Computed values

compound & space group & case & theory & remark & result \\
\hline
LaPtAs & P63/mmc & Ge substituting for As, 1 in 12 & r²SCAN+rVV10 & - & substitution energy 0.72 eV \\
triclinic In2ZnCu2S5 & No. 1 & Tl on the In site (site 1 of 2), 1 of 8 replaced & r²SCAN & - & calculated widest gap near the Fermi level 0.237 eV; calculated gap between filled and empty levels 0.186 eV \\
V2FeNiSn2 & I-42d & - & HISS & - & calculated band gap 0.77 eV \\
C54 titanium disilicide & No. 70 & vanadium on the Si site, 1 of 24 replaced & PET-OMat-S (machine-learned potential) & - & substitution energy 1.01 eV \\
tetragonal Ga26InHf9 & No. 119 & - & r²SCAN & - & lattice constant a 11.61 Å; lattice constant c 9.078 Å \\
orthorhombic GaFeGe & No. 70 & (010) slab, film 4.3 angstroms in thickness & r²SCAN & - & surface energy 1.02 J/m² \\
CaLaBi6 & P4/mmm & As substituting for Bi (next to 8 Bi and 4 Ca), 1 in 24 & HSE & doubtful: it includes the strain energy of another functional's geometry & substitution energy 0.10 eV \\
hexagonal PtRu3 & No. 194 & Pd on the Ru site, 1 of 18 replaced & HSE & - & substitution energy 0.43 eV \\
cubic CuPt6Sb & No. 225 & In on the Sb site, 1 of 4 replaced & GGA-PBEsol & - & density of states within about 0.4 eV of the Fermi level 0.779 states/eV per atom \\
tetragonal Al5Ni2Rh2Ir & No. 123 & (110) slab, film 6.2 angstroms in thickness & SG4 & - & calculated band gap 0.00 eV \\
monoclinic Mn2CoS4 & No. 12 & - & r²SCAN & not the ground state; doubtful: the cell isn't fully relaxed & calculated band gap 0.00 eV \\
La6IrTe2 & P31m & neutral La interstitial, 27-atom cell & HSE & - & density of states within about 0.4 eV of the Fermi level 0.742 states/eV per atom \\
cubic FeCo2Si & No. 225 & Pt on the Fe site, 12.5% Pt-doped & HSE & - & density of states within about 0.4 eV of the Fermi level 0.117 states/eV per atom; spin polarisation near the Fermi level 92.07 %; net spin moment of the cell 46 μB; largest spin moment on one atom 3.341 μB \\
Ba4SbI5 & C2/m & - & GGA-PBEsol & - & hole mass (harmonic mean over directions) 0.617 m_e; shear modulus (Hill average) 5.23 GPa; Young's modulus (Hill average) 12.97 GPa; Poisson's ratio (Hill average) 0.241; longitudinal speed of sound in a polycrystal 1.852 km/s \\
MnWO4 & Cmcm & neutral H interstitial, 36-atom cell & HSE & not the ground state & calculated widest gap near the Fermi level 2.286 eV; calculated gap between filled and empty levels 2.286 eV; net spin moment of the cell 29 μB; largest spin moment on one atom 4.414 μB \\
monoclinic AlGa4In3N8 & No. 6 & neutral native In interstitial, 32-atom supercell & HSE & - & calculated widest gap near the Fermi level 1.449 eV; calculated gap between filled and empty levels 0.000 eV \\
Ca2Mg3Zn & P63/mmc & (10-10) surface, 15.9 Å film & MACE-MPA-0 (machine-learned potential) & - & surface energy 0.61 J/m² \\
monoclinic Sn5Se4 & No. 14 & neutral Se vacancy defect (site 1 of 2), 36-atom supercell & r²SCAN & - & calculated gap between filled and empty levels 0.000 eV \\
CdHg3ZnTe5 & Cm & neutral Hg vacancy (site 1 of 3), 30-atom cell, from the pure elements & mBEEF & doubtful: it includes the strain energy of another functional's geometry & formation energy 1.77 eV \\
hexagonal platinum disulfide (PtS2) & No. 186 & isolated sheet, 1-layer & rev-vdW-DF2 & - & share of 589 nm light that the free film absorbs 18.59 %; share of 193 nm light that the free film absorbs 13.80 % \\
tetragonal Pt3CoCa2Si4 & No. 115 & neutral Si vacancy defect (site 2 of 3), 30-atom supercell & HISS & doubtful: the cells may be in different spin or electronic states, so their differences needn't come from the stated change & density of states within about 0.4 eV of the Fermi level 0.347 states/eV per atom; spin polarisation near the Fermi level 3.68 %; net spin moment of the cell 5.25 μB; largest spin moment on one atom 1.842 μB \\
rhombohedral GaMg3Ca2 & No. 166 & - & r²SCAN & - & density of states within about 0.4 eV of the Fermi level 0.566 states/eV per atom \\
tetragonal GaAuMg2Se4 & No. 121 & (100) slab, film 11.9 angstroms in thickness & r²SCAN & - & ionization energy 6.24 eV \\
Mg2Cd3SeTe4 & R3m & (11-20) surface, 9.0 Å film & DFT-LDA & doubtful: it includes the strain energy of another functional's geometry & surface energy 0.40 J/m² \\